Calculated properties

| compound | symmetry | method | mean distance from the V site to its 10 nearest neighbours [Å] |
|---|---|---|---|
| WV2Ge2Si4 | No. 12 | r2SCAN meta-GGA | 2.604 |